Formula & Case & Method & Remark & a-axis Born effective charge averaged over the Er atoms [e] & Mean Born charge of erbium in the b direction [e] & Born effective charge along c averaged over all Er ions [e] & a-axis Born effective charge averaged over the O atoms [e] & Mean Born charge of oxygen in the b direction [e] & Born effective charge along c averaged over all O ions [e] \\
\hline
perovskite SrZrO₃ with 2 Er substituting for Zr and 1 O vacancy per 8 formula units & most stable of the arrangements considered, mechanically free, symmetry Pm, pseudocubic a, b, c from shortest to longest & PBEsol on r²SCAN+rVV10 geometries & not checked against measurements & 2.84 & 4.33 & 4.37 & -2.66 & -2.71 & -2.71 \\